Calculated properties

According to PET-OMat-S (machine-learned potential), trigonal ThNa₂As₂ in P3̄m1, no. 164 ((112̄0) biaxial strain, ε = +1.2%) has an energy relative to the unstrained cell of 1.888 meV/atom and a mean in-plane stress, positive in tension of 0.924 GPa.